First-principles data

When Zn₃MgSTe₃ in Pmm2 is calculated with HSE06, the theoretical band gap is 1.92 eV.